Calculated properties

1. monoclinic As2Se2S (Cm): HSE06+D3 calculated band gap 0.97 eV [expt.: As2Se2S (amorphous): optical gap = 1.62 eV (298 K, photon energy where absorption coefficient is about 8 cm-1, optical transmission)]
2. tetragonal AgCuIn2Te4 (I-4): HSEsol net magnetic moment μ 0.00 Bohr magnetons per atom
3. tetragonal Hg2CdZnTe4 (I-42m): r2SCAN+rVV10 bulk modulus B 45 GPa
4. tetragonal ZrCoZnGa4 (P4/mmm), no spin: DFT (r2SCAN) D_calc 7.50 g/cm^3, cohesive energy 3.76 eV/atom, Fermi-level density of states 0.27 per eV per atom